compound; space group; case; theory; result
stibiocolumbite (NbSbO4); -; -; DFT (r2SCAN); "vibrational contribution to the free energy at 50 K 64 meV atom⁻¹; vibrational contribution to the free energy at 100 K 62 meV atom⁻¹; vibrational contribution to the free energy at 200 K 51 meV atom⁻¹; vibrational contribution to the free energy at 298 K 33 meV atom⁻¹; vibrational contribution to the free energy at 600 K -59 meV atom⁻¹; vibrational contribution to the free energy at 1000 K -236 meV atom⁻¹"
NaCl-type calcium telluride; -; -; hybrid DFT (HSE06); "optical permittivity ε_opt 5.79; refr. index 2.41; birefringence 0.000; sub-gap reflectivity R 0.171; electronic polarizability 9.39 Å³ per formula unit"
cubic HfGe; Fm-3m; -; DFT (r2SCAN); "α_V/3 at 1000 K 8.1 10⁻⁶/K; α_V/3 at 1300 K 8.1 10⁻⁶/K"
monoclinic RbSb2; C2/m; absolute temperature 600 K; r2SCAN+rVV10; "100 × F_cubic/F_harmonic at classical thermal displacements 29; four-phonon scattering as a percentage of all scattering of heat-carrying phonons 28; tunnelling contribution as a percentage of thermal conductivity 20"